With HSE06, we obtain for a vacant Si site near the boundary between Si3N4 and a Si(111) substrate (7.0 Å into the Si from interface 1, Si coordination 4) (remark: one site in one model; shallow levels aren't counted) an equilibrium trap charge state with E_F at E_v of Si of 0.00 e and a charge state of lowest formation energy at the Si conduction band minimum of -1 e.
Calculations on near-interface Ga vacancy in a pseudomorphic Al0.5Ga0.5N/GaN(0001) heterostructure (4.1 Å into Al0.5Ga0.5N off interface 1, where GaN presents its Ga face (0001) to Al0.5Ga0.5N, 4×N coordination) with TASK (remark: one site in one model; one charge is only metastable; the defect moves or rebonds away from this site; the same calculation in HSE06 missed its lab check) yield an ε(+3/0) − E_VBM, GaN of -0.06 eV.
Calculations on interstitial H in non-crystalline In-Ga oxide of metal ratio In:Ga = 1:2 (180-atom supercell, sample 7, E_F at the CBM, referenced to ½H2) with DD-PBE0 (remark: a learned potential made the glass; not checked against measurements) yield a formation energy at the most stable site in charge state +1 of -0.50 eV.
With r2SCAN+rVV10, we obtain for a loss peak (mostly the O-H stretch of weakly hydrogen-bonded OH bonded to Si; the higher in wavenumber of 2 such) in the infrared difference spectrum (after less before, reacting groups only, field normal to the surface, 20 cm-1 line width) of the step O-H* + Mo(NtBu)2(NMe2)2 → O-Mo(NtBu)2(NMe2)* + HNMe2 on hydroxylated α-cristobalite SiO2(101) (single silanols, 4.9 OH/nm²) (lateral cell size 1.6 nm²) (remark: not checked against measurements; the product may have lower forms) an equivalent single-line IR intensity of the bleach (peak-height basis, per cell) of 2.4 km/mol.
Calculations on Hf(CpH)(NH2) adsorbed on Hf/N-terminated HfN(100) with rev-vdW-DF2 yield a Hf–N bond length in the adsorbate of 2.18 Å.
With r2SCAN ΔSCF on r2SCAN+rVV10 geometries, we obtain for a C atom (bonded to O and Co; one of 5 alike) of intact adsorbed dicobalt hexacarbonyl tert-butylacetylene on clean (-111)-oriented monoclinic HfO2 surface (adsorbed at an areal density of 0.76/nm²) (remark: not checked against measurements; at best metastable, as a reacted form is lower; less sure, as electrons probably drifted into a level that the hole pulls down) a core-level C 1s binding-energy shift (relative to C bonded to O and Co in gaseous CCTBA, a mean over 6 such atoms) of -1.02 eV and a final-state (screening) part of the C 1s shift (relative to C bonded to O and Co in gaseous CCTBA, a mean over 6 such atoms) of -0.98 eV.
Calculations on the reaction Si-H* + Ta(NtBu)(NEt2)3 → Si-Ta(NtBu)(NEt2)2* + HNEt2 (ligand exchange on a hydrogen-ended surface) on hydrogen-passivated Si(100)-2×1 surface with one H bonded to each dimer Si atom (periodic cell with a 1.18 nm² cross section) with transition-state theory on HSE06-D3(BJ)//r2SCAN+rVV10 (remark: not checked against measurements; crowded by its periodic images; the products lie above the transition state) yield a base-10 log of the elementary-step rate constant, in s⁻¹, from the adsorbed initial state at 100 °C of 3.2, a base-10 log of the elementary-step rate constant, in s⁻¹, from the adsorbed initial state at 200 °C of 5.3, a base-10 log of the elementary-step rate constant, in s⁻¹, from the adsorbed initial state at 300 °C of 6.6 and a base-10 log of the elementary-step rate constant, in s⁻¹, from the adsorbed initial state at 400 °C of 7.6.
With LAK on r2SCAN geometries, we obtain for an O atom (neighbours Zn at 1.97 Å (which has 4 O), In at 2.09 Å (5 O), In at 2.16 Å (4 O), In at 2.39 Å (6 O); 3.8 Å from the defect) at an O vacancy (charge +1; the missing O was bonded to 2 In, 1 Ga and 1 Zn; nearest metals Ga at 2.2 Å, Zn at 2.2 Å, In at 2.4 Å, In at 2.7 Å and In at 3.2 Å) in amorphous 2:1:1 indium-gallium-zinc oxide (remark: a learned potential made the glass; this form is never the stable one in HSE06) a s-channel spin population in the atom's projector augmented-wave sphere of 0.012 electrons and a p contribution to the atom's net spin in its projector augmented-wave (PAW) sphere of 0.113 electrons.
With r2SCAN ΔSCF on r2SCAN+rVV10 geometries, we obtain for a surface O atom (bonded to H and Al, and to Mo of the adsorbate; 0.5 Å below the adsorbate-free surface's top heavy atom) beside intact adsorbed MoCl5 on amorphous Al2O3 bearing 7.2 OH groups per square nanometer (adsorbed at an areal density of 0.90/nm²) (remark: its lab check passed, but had no case like this; one small patch, and a learned potential made the glass; the surface is metastable, as it has a lower form) an O 1s BE (vs. E_vac of the adsorbate-free surface, one-point calibration to experiment) of 537.34 eV, an E_B(O 1s) − E_B(substrate O 1s) of 1.31 eV, an initial-state contribution to the O 1s core-level shift relative to the substrate peak of 1.43 eV and a final-state (screening) contribution to the O 1s binding energy shift from the substrate line of -0.12 eV.
Calculations on the gas-phase ligand-exchange TS for Ti(CH3)2Cl2 + Al(CH3)3 → Ti(CH3)3Cl + Al(CH3)2Cl (2-step reaction in the singlet state, step 1) with ωB97X-D3(BJ) yield an Al–Cl distance (bond formed in the reaction) of 2.51 Å and a MBO(Al–Cl) for the bond formed during the reaction of 0.31.
With r2SCAN molecular dynamics, we obtain for the recoil ejection of F from the surface of initially bare Al(100), then modified (added F: 3.1 per nm²) (kick along the outward normal to the F atom, which has 1 F-Al bond to the surface and is outermost, 1.27 nm² cell at 0 K) (remark: this method missed its lab check on differences between elements' cohesive energies) a minimum recoil energy for ejection of 8.03 eV and a threshold recoil energy divided by the unrelaxed removal energy of 1.14.
Calculations on a hafnium–vacancy defect pair (Hf_Y–V_O) in cubic yttrium(III) oxide (charge 0, spin 1/2, on the Y site with 6 O at a mean 2.28 Å, about C1 symmetry, nucleus: Hf with 5 O at 2.06 to 2.23 Å, part of the defect, 4.1 Å from the atom with the most spin) with r2SCAN on HSE06 geometries yield a Voronoi spin population of the atom of 0.059 electrons.
Calculations on SiH2I2 adsorbed on the Si-terminated (011) surface of MnP-type RhSi (axes b < a < c) with 15.2 F per nm² adsorbed beforehand (simulation cell of 1.58 nm² in the surface plane) with RPBE//rev-vdW-DF2 (remark: the same calculation in rev-vdW-DF2 missed its lab check on clean surfaces; the surface itself rearranges; the layer rearranges into a lower form than its reference; an adsorbed state may be short-lived; the layer has a lower arrangement that the search missed; may include a further rebuilding of the surface; the layer is metastable) yield an E_ad (negative = bound) of 0.16 eV.
Calculations on a Ga atom (bonded to 4 O; 3.05 Å from the defect) at an O vacancy holding one H (charge +1; as H on metal; the missing O was bonded to 3 Ga; nearest metals Ga at 1.8 Å, Ga at 2.0 Å, Ga at 2.1 Å, Ga at 3.1 Å and Ga at 3.6 Å) in amorphous indium-gallium oxide (1:5 In:Ga) with LAK on r2SCAN geometries (remark: such values missed their lab check; a learned potential made the glass) yield a ⁷¹Ga quadrupole coupling constant (C_Q) of -14.6 MHz.
Calculations on the bond-breaking step CH3CH2I* → CH3CHI* + H* on oxygen-precovered molybdenum (110), 10.7 O nm⁻² (simulation cell of 1.12 nm² in the surface plane) with r2SCAN+rVV10//rev-vdW-DF2 (remark: the same calculation in rev-vdW-DF2 missed its lab check on clean surfaces' barriers; the layer has a lower arrangement that the search missed; the layer rearranges into a higher form than its reference, and a lower one may exist; any barrier to entering the layer is left out; further bonds break past the saddle) yield an apparent activation barrier, referenced to the gas-phase reactant of -0.14 eV.
Calculations on interstitial Ta in amorphous Ta39Al14N47 (relaxed from the largest voids, site-averaged) with RPBE on r2SCAN geometries (remark: the same calculation in r2SCAN missed its lab check; a learned potential made the glass; single hops understate the barrier to diffusion) yield a smallest single-jump activation barrier of 1.67 eV and an insertion energy at the transition state of the easiest hop, with respect to bulk Ta of 3.01 eV.
Calculations on an O atom (bonded to 4 Zn; 2.61 Å from the defect) at interstitial H (charge -1; as H on metal; nearest metals Zn at 1.6 Å, Zn at 2.0 Å, Zn at 2.7 Å, Zn at 2.9 Å and Zn at 3.0 Å) in amorphous gallium-zinc oxide (1:2 Ga:Zn) with LAK on r2SCAN geometries (remark: such values missed their lab check; a learned potential made the glass; usually not the lowest form at this charge; includes a lasting rearrangement of the glass) yield a nuclear quadrupole coupling constant C_Q of ¹⁷O of 1.39 MHz.
With RPBE at r2SCAN's lattice, we obtain for a nitrogen–nitrogen defect pair (N_i–N_i) in wurtzite gallium(III) nitride (charge +1, C1 symmetry, local vibrational mode: the 3rd highest of 7, shared by the defect's N and N) a harmonic vibrational frequency of 1075 1/cm.
Calculations on an ordered monolayer of the thiol C10H5F17S (R-SH → RS* + ½ H2, R = 1H,1H,2H,2H-perfluorodecyl) on bare Pd(111) with rev-vdW-DF2 (remark: this kind of calculation missed its lab check; r2SCAN+rVV10's magnetism here may be an artefact) yield a packing density with the lowest energy per molecule among 2.54, 3.05 and 3.81 of 2.54 molecules/nm².
With r2SCAN-D4//ωB97X-D3(BJ), we obtain for the entrance-channel complex of the gas-phase Si(CH3)3(OCH3) + Al(CH3)3 → Si(CH3)4 + Al(CH3O)(CH3)2 exchange reaction (singlet state) (remark: not checked against measurements) a relative enthalpy ΔH at 298 K (isolated reactants taken as zero) of -81.1 kJ mol⁻¹.
Calculations on cyclo[CH2CH2CH2CH2CH2](ads) → cyclo[CH2CH2CH2CH2CH](ads) + H(ads) on Mo/Si-terminated MoSi2(110) (tetragonal phase) with RPBE//rev-vdW-DF2 (remark: not checked against measurements) yield an energy change of the surface reaction, each species adsorbed on its own of 0.69 eV.
Calculations on atomic H adsorbed on Al/Sc-terminated Al3Sc(111) precovered with 2.5 Me-amd per nm² (2.03 nm² cell, Me-amd: N,N'-dimethylacetamidinate) with optB88-vdW//rev-vdW-DF2 (remark: the same calculation in rev-vdW-DF2 missed its lab check on clean surfaces; the clean surface's cell may differ in width) yield an adsorption energy relative to that on the clean surface (positive = destabilized) of 0.06 eV.
With RPBE ΔSCF on r2SCAN+rVV10 geometries, we obtain for an F atom (bonded to 3 Ru of the surface; one of 3 alike) of reacted ClF3 (split into Cl (on Ru) and 3 × F (on Ru)) on uncovered (0001) face of ruthenium (adsorbed at an areal density of 0.99/nm²) (remark: not checked against measurements; other products may be lower) a ΔE_B(F 1s) + Φ(adsorbate-free surface), relative to the average over 3 F bonded to Cl in gaseous ClF3 of -4.91 eV.
Calculations on an extra Sn atom in amorphous Ta3N5 (charge +4, Fermi level at mid-gap, mean over cells' lowest sites) with r2SCAN+rVV10 on r2SCAN geometries (remark: not checked against measurements; a learned potential made the glass) yield an insertion energy relative to bulk Sn of -1.54 eV and a solution energy (atomic Sn reference) of -4.93 eV.